Computed values

amorphous SiO2 with 4.1 OH per nm², C atom (in CH3O3S; bonded to 3 H and S) of the adsorbed product of the step OH* + MeSO3H → O3SMe* + H2O, coverage 0.69 per nm²
functional: r2SCAN ΔSCF on r2SCAN+rVV10 geometries
remark: its lab check passed, but had no case like this; one small patch, and a learned potential made the glass; the surface is metastable, as it has a lower form; the product may have lower forms
C 1s binding energy (referenced to the vacuum level of the adsorbate-free surface, calibrated to one measured line): 292.09 eV